DFT results

compound, case, theory, remark, result
"vacancy-compensated Ba-doped ZrO2 (monoclinic, P21/c) with 3.12% Ba on cation sites and 1.56% vacancies on O sites", "clamped to the polar phase's (001) plane at +2% biaxial strain, in its own lowest orientation, one quasi-random Zr31BaO63 cell", LDA, not checked against measurements, "tr(ε^S)/3 (static, relative) 19.6; static relative permittivity perpendicular to the film, strain fixed, long and twofold axes in-plane 21.9; average high-frequency dielectric constant ε∞ 5.24; lowest eigenvalue of the clamped static dielectric tensor 16.6; middle eigenvalue of the static dielectric tensor at fixed strain 20.1; highest principal component of the static clamped-strain permittivity 21.9"
"HfO2:Gd,Ge (P21/c monoclinic), Gd on 12.5% and Ge on 6.25% of cation sites, compensating vacancies on 3.12% of O sites", "stress-free, one quasi-random Hf26Gd4Ge2O62 cell", r²SCAN, a more distorted form of the stress-free monoclinic phase is lower, "tr(ε^S)/3 (static, relative) 17.8; lowest eigenvalue of the clamped static dielectric tensor 15.4; middle eigenvalue of the static dielectric tensor at fixed strain 18.1; highest principal component of the static clamped-strain permittivity 19.8"
Dy-doped polar orthorhombic ZrO2 (Pca2₁) with Dy on 6.25% of cation sites and charge-compensating vacancies on 1.56% of O sites, "stress-free, one quasi-random Zr30Dy2O63 cell", r²SCAN, -, "tr(ε^S)/3 (static, relative) 26.1; static dielectric constant along the long a axis at fixed strain 21.7; εb at fixed strain (static) 27.5; ε33^S (static, polar axis c) 29.1"
rutile-structured TiO2 with 2 boron substituted for titanium and 1 missing oxygen atom per 12 formula units, "lowest arrangement found, stress-free, space group P1, the ideal rutile cell's axes a ≤ b, single domain at 0 K and fixed strain", LDA, "the same calculation in r2SCAN+rVV10 missed its lab check; the rutile cell is partly reconstructed; the rutile cell can't hold a distortion that may lower it; the cell is polar, so this may be a frozen ferroelectric's response; undoped rutile TiO2 comes out much too soft", average static permittivity ⟨εs⟩ 63.8; total (electronic + ionic) dielectric constant along a 55.2; static relative permittivity along the b axis 67.0; static εr along c 69.1
perovskite SrTiO3 with 1 La for Sr and 1 Al for Ti in 4 formula units, "lowest arrangement found, (001) film at -2% biaxial strain, space group P2, pseudocubic axes a ≤ b, single domain at 0 K and fixed strain", r²SCAN+rVV10 with PBEsol's Born charges and ε∞, this method missed its lab check; for one orientation of the dopants; omits the quantum motion that keeps real SrTiO3 non-polar, average static permittivity ⟨εs⟩ 73.3; static k value in the film thickness direction 84.1; total (electronic + ionic) dielectric constant along a 54.2; static relative permittivity along the b axis 81.7; static εr along c 84.1
tetragonal (P42/nmc) ZrO2 with Er on 6.25% of the cation sites and compensating vacancies on 1.56% of the O sites, "clamped to the polar phase's (111) plane at -2% biaxial strain, in its own lowest orientation, one quasi-random Zr30Er2O63 cell", r²SCAN+rVV10, this method missed its lab check, "tr(ε^S)/3 (static, relative) 36.1; static εzz at fixed strain, z along the film normal and the fourfold axis at about 55° to z 43.3; lowest eigenvalue of the clamped static dielectric tensor 20.3; middle eigenvalue of the static dielectric tensor at fixed strain 35.4; highest principal component of the static clamped-strain permittivity 52.5"
anatase TiO2 with 1 Zr for Ti in 8 formula units, "(101) film at +2% biaxial strain, space group P1, the ideal anatase cell's axes, single domain at 0 K and fixed strain", GGA-PBEsol, "the same calculation in r2SCAN+rVV10 missed its lab check; the cell is polar, so this may be a frozen ferroelectric's response", average static permittivity ⟨εs⟩ 66.2; static k value in the film thickness direction 58.6; total (electronic + ionic) dielectric constant along a 65.9; static relative permittivity along the b axis 100; static εr along c 32.8
"HfO2:Gd,Ti (P21/c monoclinic), Gd on 12.5% and Ti on 6.25% of cation sites, compensating vacancies on 3.12% of O sites", "stress-free, one quasi-random Hf26Gd4Ti2O62 cell", LDA, -, "tr(ε^S)/3 (static, relative) 18.2; lowest eigenvalue of the clamped static dielectric tensor 15.0; middle eigenvalue of the static dielectric tensor at fixed strain 19.0; highest principal component of the static clamped-strain permittivity 20.8"
rutile TiO2 with 2 Al for Ti and 1 O vacancy in 8 formula units, "one quasi-random cell, stress-free, space group Cm, the ideal rutile cell's axes a ≤ b, single domain at 0 K and fixed strain", LDA, the same calculation in r2SCAN+rVV10 missed its lab check; undoped rutile TiO2 comes out much too soft, average static permittivity ⟨εs⟩ 41.3; total (electronic + ionic) dielectric constant along a 44.8; static relative permittivity along the b axis 44.8; static εr along c 34.4
"monoclinic P21/c ZrO2 with Ce replacing 6.25% of the cations, the Ce filling neighbouring cation planes one after another, normal to the polar phase's c axis", "stress-free, Zr30Ce2O64 cell", r²SCAN, -, "tr(ε^S)/3 (static, relative) 20.9; lowest eigenvalue of the clamped static dielectric tensor 17.5; middle eigenvalue of the static dielectric tensor at fixed strain 21.8; highest principal component of the static clamped-strain permittivity 23.5"
"Hf0.5Zr0.5O2:Gd,Ce (P21/c monoclinic), Gd on 12.5% and Ce on 6.25% of cation sites, compensating vacancies on 3.12% of O sites", "stress-free, one quasi-random Hf13Zr13Gd4Ce2O62 cell", r²SCAN+rVV10, -, "tr(ε^S)/3 (static, relative) 19.4; lowest eigenvalue of the clamped static dielectric tensor 17.1; middle eigenvalue of the static dielectric tensor at fixed strain 19.8; highest principal component of the static clamped-strain permittivity 21.3"
tetragonal (P42/nmc) HfO2 with Te on 6.25% of the cation sites, "stress-free, one quasi-random Hf30Te2O64 cell", GGA-PBEsol, "the same calculation in r2SCAN+rVV10 missed its lab check; the tetragonal cell is distorted, and is tetragonal only on average", "tr(ε^S)/3 (static, relative) 36.7; lowest eigenvalue of the clamped static dielectric tensor 23.3; middle eigenvalue of the static dielectric tensor at fixed strain 38.2; highest principal component of the static clamped-strain permittivity 48.5"
In-doped anatase TiO2 with 2 In substituting for Ti and 1 oxygen vacancy per 16 formula units, "lowest arrangement found, stress-free, space group Pm, the ideal anatase cell's axes a ≤ b, single domain at 0 K and fixed strain", GGA-PBEsol, the same calculation in r2SCAN+rVV10 missed its lab check, average static permittivity ⟨εs⟩ 49.1; total (electronic + ionic) dielectric constant along a 75.7; static relative permittivity along the b axis 46.9; static εr along c 24.6
t-Hf0.5Zr0.5O2:Sm (P42/nmc) with 18.8% Sm on the cation sublattice and 4.69% charge-compensating V_O on the O sublattice, "stress-free, one quasi-random Hf13Zr13Sm6O61 cell", GGA-PBEsol, "the same calculation in r2SCAN+rVV10 missed its lab check; the tetragonal cell is distorted, and is tetragonal only on average; nearer to cubic than to tetragonal", "tr(ε^S)/3 (static, relative) 29.7; lowest eigenvalue of the clamped static dielectric tensor 27.6; middle eigenvalue of the static dielectric tensor at fixed strain 29.3; highest principal component of the static clamped-strain permittivity 32.4"
Cd-doped polar orthorhombic ZrO2 (Pca2₁) with Cd on 9.38% of cation sites and charge-compensating vacancies on 4.69% of O sites, "stress-free, one quasi-random Zr29Cd3O61 cell", HSE, the polar phase is strongly distorted; linear only in small fields, "tr(ε^S)/3 (static, relative) 29.6; static dielectric constant along the long a axis at fixed strain 24.3; εb at fixed strain (static) 27.2; ε33^S (static, polar axis c) 37.3"
P42/nmc tetragonal ZrO2 containing 12.5% aluminum and 6.25% molybdenum on the metal sites, "stress-free, one quasi-random Zr26Al4Mo2O64 cell", GGA-PBEsol, "the same calculation in r2SCAN+rVV10 missed its lab check; the tetragonal cell is distorted, and is tetragonal only on average", "tr(ε^S)/3 (static, relative) 32.0; lowest eigenvalue of the clamped static dielectric tensor 20.8; middle eigenvalue of the static dielectric tensor at fixed strain 32.6; highest principal component of the static clamped-strain permittivity 42.6"
tetragonal (P42/nmc) ZrO2, "clamped to the polar phase's (111) plane at 0% biaxial strain, in its own lowest orientation", r²SCAN+rVV10, this method missed its lab check, "tr(ε^S)/3 (static, relative) 49.1; static εzz at fixed strain, z along the film normal and the fourfold axis at about 55° to z 50.9; lowest eigenvalue of the clamped static dielectric tensor 18.1; middle eigenvalue of the static dielectric tensor at fixed strain 60.8; highest principal component of the static clamped-strain permittivity 68.3"
t-ZrO2:Gd (P42/nmc) with 12.5% Gd on the cation sublattice and 3.12% charge-compensating V_O on the O sublattice, "clamped to the polar phase's (111) plane at +2% biaxial strain, in its own lowest orientation, one quasi-random Zr28Gd4O62 cell", r²SCAN+rVV10, "this method missed its lab check; the tetragonal cell is distorted, and is tetragonal only on average", "tr(ε^S)/3 (static, relative) 36.1; static εzz at fixed strain, z along the film normal and the fourfold axis at about 55° to z 26.0; lowest eigenvalue of the clamped static dielectric tensor 24.4; middle eigenvalue of the static dielectric tensor at fixed strain 32.3; highest principal component of the static clamped-strain permittivity 51.6"
"tetragonal (P42/nmc) ZrO2 with Al on 6.25% of the cation sites, compensating vacancies on 1.56% of the O sites and uncompensated vacancies on 3.12% of the O sites", "stress-free, one quasi-random Zr30Al2O61 cell", r²SCAN+rVV10, this method missed its lab check, "tr(ε^S)/3 (static, relative) 39.3; lowest eigenvalue of the clamped static dielectric tensor 20.4; middle eigenvalue of the static dielectric tensor at fixed strain 45.1; highest principal component of the static clamped-strain permittivity 52.4"
t-ZrO2:Sr (P42/nmc) with 3.12% Sr on the cation sublattice and 1.56% charge-compensating V_O on the O sublattice, "clamped to the polar phase's (111) plane at 0% biaxial strain, in its own lowest orientation, one quasi-random Zr31SrO63 cell", GGA-PBEsol, the same calculation in r2SCAN+rVV10 missed its lab check, "tr(ε^S)/3 (static, relative) 51.6; static εzz at fixed strain, z along the film normal and the fourfold axis at about 55° to z 50.5; lowest eigenvalue of the clamped static dielectric tensor 22.4; middle eigenvalue of the static dielectric tensor at fixed strain 64.8; highest principal component of the static clamped-strain permittivity 67.5"
perovskite (BaTiO3)_8 containing 5 substitutional Zr at Ti positions, "one quasi-random cell, stress-free, space group Pm, pseudocubic axes a ≤ b ≤ c, single domain at 0 K and fixed strain", GGA-PBEsol, "the same calculation in r2SCAN+rVV10 missed its lab check; functionals give different space groups; the cell is polar, so this may be a frozen ferroelectric's response", average static permittivity ⟨εs⟩ 85.3; total (electronic + ionic) dielectric constant along a 110; static relative permittivity along the b axis 72.4; static εr along c 74.0
t-Hf0.5Zr0.5O2:Eu (P42/nmc) with 18.8% Eu on the cation sublattice and 4.69% charge-compensating V_O on the O sublattice, "stress-free, one quasi-random Hf13Zr13Eu6O61 cell", LDA, "the same calculation in r2SCAN+rVV10 missed its lab check; the tetragonal cell is distorted, and is tetragonal only on average; nearer to cubic than to tetragonal", "tr(ε^S)/3 (static, relative) 29.8; lowest eigenvalue of the clamped static dielectric tensor 26.8; middle eigenvalue of the static dielectric tensor at fixed strain 28.7; highest principal component of the static clamped-strain permittivity 34.0"
t-phase (P42/nmc) ZrO2 with La and Y dopants on 6.25% and 6.25% of the cation sites and compensating vacancies on 3.12% of the O sublattice, "stress-free, one quasi-random Zr28La2Y2O62 cell", LDA, the same calculation in r2SCAN+rVV10 missed its lab check, "tr(ε^S)/3 (static, relative) 32.3; lowest eigenvalue of the clamped static dielectric tensor 25.4; middle eigenvalue of the static dielectric tensor at fixed strain 32.2; highest principal component of the static clamped-strain permittivity 39.5"
Ga/Nb-substituted SrTiO3 in the perovskite structure (1 Ti-site Ga and 1 Ti-site Nb per 8 f.u.), "lowest arrangement found, stress-free, space group P1, pseudocubic axes a ≤ b ≤ c, single domain at 0 K and fixed strain", GGA-PBEsol, "the same calculation in r2SCAN+rVV10 missed its lab check; a very soft mode makes the permittivity uncertain along one axis; functionals disagree over twofold along one direction; the cell is polar, so this may be a frozen ferroelectric's response; omits the quantum motion that keeps real SrTiO3 non-polar", average static permittivity ⟨εs⟩ 197; total (electronic + ionic) dielectric constant along a 119; static relative permittivity along the b axis 121; static εr along c 350
"orthorhombic Pca2_1 ZrO2 doped with Sn on 3.12% of the cation sites, with uncompensated vacancies on 3.12% of the O sites", "stress-free, one quasi-random Zr31SnO62 cell", r²SCAN, not checked against measurements, "tr(ε^S)/3 (static, relative) 28.3; average high-frequency dielectric constant ε∞ 5.42; static dielectric constant along the long a axis at fixed strain 24.9; εb at fixed strain (static) 29.8; ε33^S (static, polar axis c) 30.2"
Ti-doped monoclinic Hf0.5Zr0.5O2 (P21/c) with 6.25% of cation sites substituted, "clamped to the polar phase's (001) plane at +3% biaxial strain, in its own lowest orientation, one quasi-random Hf15Zr15Ti2O64 cell", LDA, not checked against measurements, "tr(ε^S)/3 (static, relative) 19.7; static relative permittivity perpendicular to the film, strain fixed, long and twofold axes in-plane 22.4; average high-frequency dielectric constant ε∞ 5.25; lowest eigenvalue of the clamped static dielectric tensor 16.4; middle eigenvalue of the static dielectric tensor at fixed strain 20.4; highest principal component of the static clamped-strain permittivity 22.4"
Ge-doped monoclinic Hf0.5Zr0.5O2 (P21/c) with 6.25% of cation sites substituted, "clamped to the polar phase's (111) plane at +1% biaxial strain, in its own lowest orientation, one quasi-random Hf15Zr15Ge2O64 cell", LDA, not checked against measurements; the monoclinic phase is strongly distorted, "tr(ε^S)/3 (static, relative) 35.1; low-frequency clamped dielectric constant normal to the film, long axis at about 55° and twofold axis at about 55° to the normal, normal within its acute angle 23.1; average high-frequency dielectric constant ε∞ 5.11; lowest eigenvalue of the clamped static dielectric tensor 17.5; middle eigenvalue of the static dielectric tensor at fixed strain 25.2; highest principal component of the static clamped-strain permittivity 62.5"
t-Hf0.5Zr0.5O2:Er (P42/nmc) with 12.5% Er on the cation sublattice and 3.12% charge-compensating V_O on the O sublattice, "stress-free, one quasi-random Hf14Zr14Er4O62 cell", LDA, the same calculation in r2SCAN+rVV10 missed its lab check, "tr(ε^S)/3 (static, relative) 30.5; lowest eigenvalue of the clamped static dielectric tensor 26.0; middle eigenvalue of the static dielectric tensor at fixed strain 31.3; highest principal component of the static clamped-strain permittivity 34.3"
"vacancy-compensated In-doped HfO2 (monoclinic, P21/c) with 18.8% In on cation sites and 4.69% vacancies on O sites", "stress-free, one quasi-random Hf26In6O61 cell", GGA-PBEsol, -, "tr(ε^S)/3 (static, relative) 17.1; lowest eigenvalue of the clamped static dielectric tensor 14.6; middle eigenvalue of the static dielectric tensor at fixed strain 17.7; highest principal component of the static clamped-strain permittivity 18.9"
rutile TiO2 with 3 Ti replaced by Ce in a supercell of 8 formula units, "one quasi-random cell, stress-free, space group C2, the ideal rutile cell's axes a ≤ b, single domain at 0 K and fixed strain", r²SCAN+rVV10 with PBEsol's Born charges and ε∞, "this method missed its lab check; the cell is polar, so this may be a frozen ferroelectric's response; undoped rutile TiO2 comes out much too soft", average static permittivity ⟨εs⟩ 45.5; total (electronic + ionic) dielectric constant along a 40.7; static relative permittivity along the b axis 40.7; static εr along c 55.1
"orthorhombic Pca2_1 Hf0.5Zr0.5O2 doped with Sn on 6.25% of the cation sites, with uncompensated vacancies on 3.12% of the O sites", "stress-free, one quasi-random Hf15Zr15Sn2O62 cell", LDA, not checked against measurements, "tr(ε^S)/3 (static, relative) 23.9; average high-frequency dielectric constant ε∞ 5.55; static dielectric constant along the long a axis at fixed strain 21.4; εb at fixed strain (static) 25.5; ε33^S (static, polar axis c) 24.8"
rutile-structured TiO2 with 2 aluminum substituted for titanium and 1 missing oxygen atom per 16 formula units, "lowest arrangement found, (001) film at +1% biaxial strain, space group Cm, the ideal rutile cell's axes a ≤ b, single domain at 0 K and fixed strain", r²SCAN+rVV10 with PBEsol's Born charges and ε∞, "this method missed its lab check; the rutile cell can't hold a distortion that may lower it; a very soft mode makes the permittivity uncertain normal to the film; functionals disagree over twofold along one direction; functionals disagree on whether it's polar; the cell is polar, so this may be a frozen ferroelectric's response; undoped rutile TiO2 comes out much too soft", average static permittivity ⟨εs⟩ 355; static k value in the film thickness direction 780; total (electronic + ionic) dielectric constant along a 144; static relative permittivity along the b axis 144; static εr along c 780